Calculated properties

With DFT-r2SCAN, we obtain for tetragonal BaRuRhGe₂ (I4̄m2) a density ρ of 7.64 g/cm3, a formation energy with respect to competing phases of -7 meV atom⁻¹, an atomization energy per atom of 4.99 eV atom⁻¹ and a DOS(E_F) of 0.37 per eV per atom.
With DFT-r2SCAN, we obtain for triclinic Li₂CaMgAl₂N₄ (P1̄) a density ρ of 2.91 g/cm3, a formation energy with respect to competing phases of 34 meV atom⁻¹ and an atomization energy per atom of 4.48 eV atom⁻¹.
Calculations on TiNiH3 (Cmcm) with DFT-r2SCAN yield a mean atomic volume of 6.8 Å^3/atom.
Calculations on CrBO3 (Pnma) (ion: O, by: vacancy, directions: 1) with a search for hops corrected in HSE06 (with a learned potential, which alone relaxed some or all structures) (remark: here with no correction for the supercell's size) yield an E_m(V_O) along the lowest-barrier path (HSE06) of 1.66 eV.
Calculations on monoclinic YbSnCl₄ (P2/m) with DFT-r2SCAN yield a magnetic moment of 0.00 μB/atom.
With HSEsol, we obtain for tetragonal Ag₄Zn₇Al₄SnTe₁₆ (P4̄) a computed band gap in the presence of spin-orbit coupling of 0.55 eV, a density ρ of 5.51 g/cm3 and a formation energy with respect to competing phases of 46 meV atom⁻¹.
With r²SCAN+rVV10, we obtain for monoclinic ZrNb₂₁S₃₆F₇ (Cm) (NM calculation) a heat of formation of -1.56 eV atom⁻¹.
Calculations on rhombohedral Y₈C₃ (R3̄m) with r²SCAN+D4 (remark: the magnetic order is undecided) yield a magnetic moment of 0.20 μB/atom.
With DFT-r2SCAN, we obtain for monoclinic ScTiCo₂Si₂ (P2₁/c) a max. atomic moment of 0.80 μ_B, a magnetization of 0.00 T, a magnitude of the spin polarisation P at the Fermi energy of 0.00 % and an energy by which FM order is favored over the best competing order of -16 meV per magnetic atom.
Calculations on orthorhombic cesium strontium bromide (Pnma) with DFT-HSE06 yield a computed E_g (direct) of 5.80 eV.
With r²SCAN+rVV10, we obtain for cubic Ni₂Cd₃Ge (Fd3̄m) a heat of formation of -0.14 eV atom⁻¹.
Calculations on BaCa4S5 (I4/mmm) with DFT-r2SCAN yield a mean atomic volume of 25.4 Å^3/atom.
With DFT-HSE06, we obtain for tetragonal Ge₇Se₁₂Cl₄ (P4̄) a computed E_g (direct) of 2.77 eV.
With DFT-r2SCAN, we obtain for the tetragonal Hf₂TaGe₂ (111) surface (P4/mbm) a vacuum work function of 4.26 eV.
Calculations on trigonal Ge₃SiO₈ (P3₁21) with DFT-r2SCAN yield a mean atomic volume of 13.3 Å^3/atom.
Calculations on In4Nb3O6 (P21/m) with r²SCAN+rVV10 yield a bulk modulus of 89 GPa.
Calculations on orthorhombic cadmium hydroxyfluoride (P2₁2₁2₁) with r²SCAN+rVV10 yield a bulk modulus of 91 GPa.
Calculations on tetragonal CsTiO₂ (I4̄2d) with r²SCAN+U yield a shear modulus G of 27 GPa and an elastic modulus of 70 GPa.
With DFT-r2SCAN, we obtain for trigonal PbZnO₂ (P3₁21) a density ρ of 7.89 g/cm3, a formation energy with respect to competing phases of 166 meV atom⁻¹ and an atomization energy per atom of 3.77 eV atom⁻¹.
Calculations on Ta2Ag (C2/m) with DFT-r2SCAN yield a heat of formation of 0.03 eV atom⁻¹.
With DFT-r2SCAN, we obtain for monoclinic Y₂MgGeO₆ (P2₁/c) a mean atomic volume of 10.9 Å^3/atom.
With DFT-r2SCAN, we obtain for monoclinic CaYGaGeO₆ (Pm) a bulk modulus of 196 GPa.
Calculations on MgAl2Te2S2 (P-3m1) with r²SCAN+rVV10 yield a magnetic moment of 0.00 μB/atom.
With r²SCAN+rVV10, we obtain for InGaN2 (I-42d) a magnetic moment of 0.00 μB/atom.